Compound; Symmetry; System; Method; Remark; Result
Al₂Ag₂La; Cmme; Pt_Ag defect (4-fold site), 1 in every 12 substituted; r2SCAN; -; "lattice parameter a 6.268 angstrom; lattice constant b 6.322 angstrom; lattice parameter c 10.71 angstrom; average distance from the dopant site to its 4 nearest neighbors 2.507 angstrom; volume change per atom -0.667 %"
Ni2AgSn4; R-3m; -; r2SCAN; -; "lattice parameter a 4.244 angstrom; lattice parameter c 26.71 angstrom; volumetric mass density 8.371 g cm⁻³; average distance from each atom to its closest neighbor 2.636 angstrom; minimum nearest-neighbour distance 2.597 angstrom"
Ba2SrTi3O9; Cm; Y substituting for Ba, 1 in 4; PBEsol; -; "lattice parameter a 5.585 angstrom; lattice constant b 16.71 angstrom; lattice parameter c 3.914 angstrom; average distance from the dopant site to its 12 nearest neighbors 2.713 angstrom; volume change per atom -1.784 %"
AlFe₂W; P4/mmm; In_Al defect, 1 in every 8 substituted; PBEsol; doubtful: the cells may be in different spin or electronic states, so their differences needn't come from the stated change; "lattice parameter a 2.936 angstrom; lattice parameter c 5.776 angstrom; average distance from the dopant site to its 8 nearest neighbors 2.606 angstrom; volume change per atom 2.894 %"
FeCs₃Br₅; I4/mcm; Ga_Fe defect, 1 in every 4 substituted; r2SCAN; -; "lattice parameter a 9.659 angstrom; lattice parameter c 15.38 angstrom; average distance from the dopant site to its 4 nearest neighbors 2.371 angstrom; volume change per atom 0.510 %"
LiNbO3-type magnesium titanium trioxide; R3c; In_Mg defect, 1 in every 8 substituted; r2SCAN; -; "lattice parameter a 5.103 angstrom; lattice parameter c 13.78 angstrom; average distance from the dopant site to its 6 nearest neighbors 2.165 angstrom; volume change per atom 1.755 %"
Pt₃Ir; Pm3̄m; -; r2SCAN; -; "lattice parameter a 3.915 angstrom; volumetric mass density 21.51 g cm⁻³; average distance from each atom to its closest neighbor 2.769 angstrom; minimum nearest-neighbour distance 2.769 angstrom"
ScRbFr₂F₆; Fm3̄m; -; r2SCAN; -; lattice parameter a 9.443 angstrom
ZnAu₂Pt; I4̄m2; Mn_Pt defect, 1 in every 8 substituted; PBEsol; -; "lattice parameter a 3.971 angstrom; lattice parameter c 7.926 angstrom; average distance from the dopant site to its 12 nearest neighbors 2.796 angstrom; volume change per atom -0.061 %"
TiV2Se6; -; Fe substituting for V in a sheet, 1 in 6; PBEsol; -; "lattice parameter a 3.308 angstrom; lattice constant b 17.21 angstrom; out-of-plane distance between the outermost atoms 3.292 angstrom; average distance from the dopant site to its 6 nearest neighbors 2.418 angstrom; change in the in-plane area per atom -1.437 %"
CaTi2O4-type magnesium aluminium oxide; -; Hg_Al defect, 1 in every 12 substituted; HSE06; -; "lattice parameter a 2.821 angstrom; lattice constant b 9.285 angstrom; lattice parameter c 9.445 angstrom; average distance from the dopant site to its 6 nearest neighbors 2.174 angstrom; volume change per atom 4.102 %"
MgPt2Ga; P4/mmm; Ag substituting for Pt, 1 in 16; r2SCAN; -; "lattice parameter a 4.073 angstrom; lattice parameter c 3.629 angstrom; average distance from the dopant site to its 12 nearest neighbors 2.807 angstrom; volume change per atom 0.792 %"